First-principles data

compound & space group & system & theory & remark & computed VBM–CBM gap [eV] \\
\hline
TiTaMo2 & Cmcm, #63 & - & HSE06 & - & 0.0 \\
ThSe2Cl2 & C2/m, #12 & 2D slab, 3L & HSE12 & - & 2.5 \\
BaMn2Ge2 & I4/mmm, #139 & - & PBEsol+SOC & - & 0.0 \\
InAl2PSb2 & P3m1 & - & HISS & - & 0.6 \\
Cu2NbVO6 & R3, #146 & - & AM05 & - & 0.8 \\
GaAl2P3 (1 1 0) & C2221, #20 & 5.2 Å thick film & HSE06 & - & 2.4 \\
Ba4AgAuO4F2 & C2/m & - & PBEsol & - & 2.4 \\
Sc2Mn3Cd4 & Fmmm, #69 & - & HISS & - & 0.0 \\
InSbSSe2 & P3m1, #156 & 2D slab, 2L & HSE06+D3(BJ) & - & 0.7 \\
CaGa3Al (1 0 0) & I4mm, #107 & 6.5 Å thick film & PBEsol & - & 0.0 \\
potassium niobate (10-11) & R-3, #148 & 9.1 Å thick film & HSEsol & - & 5.5 \\
AgGaTeSe & I212121, #24 & - & AM05 & - & 0.0 \\
TaCo4Al3 (1 0 0) & I4/mmm, #139 & 8.2 Å thick film & HSE06 & - & 0.0 \\
RbCrI3 (1 0 0) & C2/m, #12 & 6.8 Å thick film & HSE06 & doubtful: the cell's symmetry or starting geometry may have kept it from a lower structure & 1.5 \\
Sc3RhGaAl2SnGe & Pm, #6 & - & HSE12 & - & 0.0 \\
NaSc2NbN4 & Fmm2, #42 & - & HSE06 & - & 2.1 \\